## TiNbB4 in Pmma, No. 51, 2/2 superlattice
PBEsol results
volume: 8.8 Å³/atom